Al2ZnMgGeTe3 [Pc], carriers: holes
functional: HSE06 without spin-orbit coupling, averaged at 300 K, over all directions
mean hole mass in HSE06 without spin-orbit coupling: 0.70 mₑ